Crystal & Symmetry & Theory & Reciprocal screening length [Å⁻¹] \\
\hline
Lu$_4$Zr$_3$O$_{12}$ & P$\bar{1}$ & a fit to the RPA's screening (on r2SCAN's bands) & 1.45 \\
LiCaPaF$_8$ & I$\bar{4}$ & a fit to the RPA's screening (on r2SCAN's bands) & 1.41 \\
YScO$_2$(O$_2$) & Cm & a fit to the RPA's screening (on r2SCAN's bands) & 1.47 \\
BeCdSi2As4 & I-4 & a fit to the RPA's screening (on r2SCAN's bands) & 1.22 \\
sodium cyanate (NaOCN) & R3m & a fit to the RPA's screening (on r2SCAN's bands) & 1.36 \\
Li6ZnO4 & P42/nmc & a fit to the RPA's screening (on r2SCAN's bands) & 1.35 \\
strontium aluminate (SrAl$_2$O$_4$) & C2 & a fit to the RPA's screening (on r2SCAN's bands) & 1.36 \\
CdZn2Te3 & Cc & a fit to the RPA's screening (on r2SCAN's bands) & 1.16 \\
Zn$_2$SiTe$_4$ & I$\bar{4}$2m & a fit to the RPA's screening (on r2SCAN's bands) & 1.17 \\
Mg$_4$CdO$_5$ & C2/m & a fit to the RPA's screening (on r2SCAN's bands) & 1.45 \\
Bi2SiO5 & Cmc21 & a fit to the RPA's screening (on r2SCAN's bands) & 1.34 \\
InAsTe$_3$ & R3m & a fit to the RPA's screening (on r2SCAN's bands) & 1.19 \\